B2GP-PLYP-D3(BJ)//ωB97X-D3(BJ) predicts that the gas-phase dissociative electron attachment e⁻ + MoCp(allyl)(CO) → MoCp(CO) + allyl⁻ (remark: not checked against measurements; a ground state's spin is unsure; spin-contaminated) has a thermochemical threshold energy at 0 K of 3.16 eV.
HSE06-D3(BJ)//r²SCAN+rVV10 gives the reaction C6H11O* + H* → C6H12O at a full inhibitor layer of 3-hexyne (bound by hexyne + H* → C6H11*; 2.8 per nm²) on Cu2O(100) surface bearing 5.6 bridging OH groups per nm², representing the native oxide of copper (1.43 nm² cell) (remark: r2SCAN+rVV10 missed its lab check on layers' densities and losses) an activation barrier of 1.59 eV, a reaction energy (to the adsorbed products) of 1.60 eV, a reaction energy (to the separated products) of 3.12 eV and a desorption energy of the gaseous product of 1.52 eV.